First-principles data

With DFT-r2SCAN, we obtain for the vacancy–aluminum complex (VO–AlSc) in cubic O₃Sc₂ (charge state 0, at the Sc site with 6 O neighbors at 2.12 Å) (remark: such values missed their lab check, which had only other elements) an initial-state Sc 2p binding-energy shift from the perfect crystal (one atom 4.0 Å from the defect's centre, the higher in value of 2 sorts there) of 0.09 eV.